DFT results

InScTe3 in R3m; optB88-vdW; total magnetic moment per atom: 0.00 μB/atom
Nb3Te2 in I4/mmm; rev-vdW-DF2; total magnetic moment per atom: 0.00 μB/atom
V8Ru in R-3; DFT-r2SCAN (remark: the magnetic order is undecided); total magnetic moment per atom: 0.07 μB/atom
Ca4MnFe3O10 in P21/c; r2SCAN+U; total magnetic moment per atom: 0.00 μB/atom
P2O5 in Fdd2; r2SCAN+rVV10; total magnetic moment per atom: 0.00 μB/atom
AgCsN2O6 in C2/m; r2SCANh; total magnetic moment per atom: 0.00 μB/atom
Bi2Se2S in R-3m; HSE06+D3; total magnetic moment per atom: 0.00 μB/atom
Y3AgAl3 in C2/m; DFT-r2SCAN; total magnetic moment per atom: 0.08 μB/atom